{"formula": "tetragonal Th3NpO4Se4", "sg": "I4mm, #107", "xc": "PBEsol", "volume [A^3/atom]": 18.2}
{"formula": "monoclinic IrPt2Al4", "sg": "C2/m, #12", "xc": "SG4", "volume [A^3/atom]": 15.0}
{"formula": "monoclinic Ga4Al4As6BiSb", "sg": "Pm, #6", "xc": "r²SCAN", "volume [A^3/atom]": 24.8}
{"formula": "trigonal In2Ga2P3As", "sg": "P3m1, #156", "xc": "r²SCAN", "volume [A^3/atom]": 23.6}